Calculated properties

formula & symmetry & system & theory & remark & result \\
\hline
TaNbCAs & P$\bar{6}$m2 & Si on the As site (Si$_\text{As}$) (next to 6 Nb), 1 in 8 & r2SCAN meta-GGA & - & lattice parameter a 3.332 Å; cell parameter along the c axis 11.85 Å; average bond length at the dopant site (6 nearest neighbors) 2.647 Å; relative change in volume per atom -0.381 % \\
HfScAs & Pmm2 & - & DFT-LDA & - & volume 18.2 Å³/atom \\
Ti$_{2}$SiAsTe$_{2}$ & P$\bar{4}$m2 & atomically thin sheet, 3 layers & r²SCAN+D3(BJ) & doubtful & WF 4.79 eV \\
NaAg3TiTe4 & P-43m & Hg substituting for Ag, 1 in 12 & HSE06 hybrid DFT & - & substitution energy E$_{sub}$ 0.69 eV \\
CrAg$_{3}$S$_{4}$ & I$\bar{4}$2m & - & TASK & - & density of states within about 0.4 eV of the Fermi energy 0.389 states/eV per atom; spin polarization near E$_{F}$ 68.09 %; maximum local spin moment 2.074 μ_B \\
Ag$_{5}$Cu$_{3}$ & R$\bar{3}$m & Mg on the Ag site (Mg$_\text{Ag}$) (site 2 of 3), 1 in 20 & DFT (PBEsol) & - & density of states within about 0.4 eV of the Fermi energy 0.279 states/eV per atom \\
TlCuF$_{3}$(100) slab & I4/mcm & 8.9 Å film & r²SCAN+rVV10+SOC & - & density of states within about 0.2 eV of the Fermi energy 0.256 states/eV per atom \\
Ga$_{2}$Al$_{2}$NP$_{3}$(11$\bar{2}$0) slab & P3m1 & 3.7 Å film & PBEsol+D3 & doubtful: it includes the strain energy of another functional's geometry & γ$_{surf}$ 0.71 J/m^2 \\
CrIrGa2 & Fm-3m & (110) surface, 10.7 Å film & WC & - & density of states within about 0.2 eV of the Fermi energy 0.423 states/eV per atom; spin polarization near E$_{F}$ -4.23 %; maximum local spin moment 2.968 μ_B \\
Zr$_{3}$Ga$_{5}$ & Cmcm & Ti on the Zr site (Ti$_\text{Zr}$) (9-fold site), 1 in 12 & r²SCAN+SOC & - & density of states within about 0.4 eV of the Fermi energy 0.360 states/eV per atom \\
HfTi$_{5}$Te$_{18}$ & P1 & - & HSE06+D3(BJ) & doubtful: it includes the strain energy of another functional's geometry & heat of formation -0.57 eV/atom \\
Ba$_{6}$Sr$_{2}$Pd(111) slab & Fm$\bar{3}$m & 21.6 Å film & DFT (PBEsol) & - & γ$_{surf}$ 0.29 J/m^2 \\
CaInClBr$_{2}$ & Cmcm & neutral vacant Br site (Va$_\text{Br}$), 30-atom cell & r²SCAN+rVV10 & - & net spin magnetization integrated over the cell 1 μ_B; maximum local spin moment 0.138 μ_B \\
RbWCl$_{6}$ & R$\bar{3}$m & - & DFT (PBEsol) & - & C$_{33}$ 29.45 GPa; C$_{44}$ 5.77 GPa; isotropic Poisson ratio (VRH) 0.312; polycrystalline longitudinal elastic wave velocity v$_{l}$ 2.167 km/s; transverse sound velocity v$_{t}$ of the polycrystalline aggregate 1.133 km/s; Debye temperature from elastic constants 124.9 K \\
Nb$_{2}$Mn$_{3}$Ge & P6$_{3}$/mmc & - & MACE-MPA-0 (machine-learned potential) & - & compression modulus 163 GPa \\
Ti$_{2}$NbPd$_{9}$ & P4/mmm & neutral vacant Pd site (Va$_\text{Pd}$) (site 4 of 4), 48-atom cell, from the pure elements & DFT (PBEsol) & - & energy of formation 2.26 eV \\
SnAsSe$_{3}$ & P6$_{3}$mc & atomically thin sheet, 2 layers & r2SCAN meta-GGA & - & WF 5.12 eV \\
pyrochlore indium germanate & - & P on the O site (P$_\text{O}$) (2-fold site), 1 in 28 & r2SCAN meta-GGA & - & substitution energy E$_{sub}$ 6.82 eV \\
CuRe$_{2}$Co$_{3}$Si$_{3}$ & Amm2 & - & LAK & - & density of states within about 0.4 eV of the Fermi energy 0.844 states/eV per atom \\
GaBNP & P3m1 & (11-20) surface, 9.5 Å film & MS0 & doubtful: it includes the strain energy of another functional's geometry & γ$_{surf}$ 1.05 J/m^2 \\
V$_{2}$Ru & - & (0001)-oriented film, about 13 Å thick ({111} on the underlying cubic axes), with Nb for the outermost V & vdW-DF3-opt2 & - & WF 3.72 eV \\
K$_{2}$NaMnCl$_{6}$ & I4/m & Sr on the K site (Sr$_\text{K}$), 1 in 6 & r²SCAN+rVV10 & - & theoretical widest gap in the density of states around E$_{F}$ 1.774 eV; theoretical E$_{LUMO}$ − E$_{HOMO}$ 0.032 eV \\
TaPt$_{3}$Se$_{8}$ & P$\bar{3}$m1 & - & OFR2 & - & density of states within about 0.4 eV of the Fermi energy 0.245 states/eV per atom \\
SrCa$_{3}$Ag$_{3}$Pd & Pmm2 & - & SOGGA & - & density of states within about 0.4 eV of the Fermi energy 0.574 states/eV per atom \\
In$_{7}$GaSe$_{8}$ & - & neutral vacant Se site (Va$_\text{Se}$) (site 1 of 4) in a sheet, 32-atom cell & HSE06 hybrid DFT & doubtful & CBM depth below vacuum 4.42 eV \\
Pd$_{3}$Ag$_{4}$ & Immm & - & r²SCAN+D3(BJ)-ATM & - & heat of formation -0.08 eV/atom \\
MoNiCu(11$\bar{2}$0) slab & P$\bar{6}$m2 & 8.2 Å film & r2SCAN meta-GGA & - & WF 4.93 eV \\
Cd$_{2}$Zn$_{4}$STe$_{2}$Se$_{3}$ & Cm & - & r2SCAN meta-GGA & - & volume 26.0 Å³/atom \\
V2Ni9Ge & P4/mmm & neutral V vacancy, 48-atom cell, from the pure elements & r2SCAN meta-GGA & - & energy of formation 1.24 eV \\
InGaP$_{2}$ & R$\bar{3}$m & neutral In-on-P antisite defect (In$_\text{P}$) (next to 1 P), 32-atom cell, from the pure elements & r²SCAN+D3(BJ) & doubtful & energy of formation 1.62 eV \\
Zr$_{3}$CoGe$_{2}$(001) slab & Pnma & 10.4 Å film & HSE06 hybrid DFT & - & WF 4.09 eV \\
Pb$_{7}$S$_{3}$Se$_{3}$Te & P1 & Bi on the Pb site (Bi$_\text{Pb}$) (site 2 of 7), 1 in 14 & DFT (PBEsol) & - & theoretical E$_{LUMO}$ − E$_{HOMO}$ 0.000 eV \\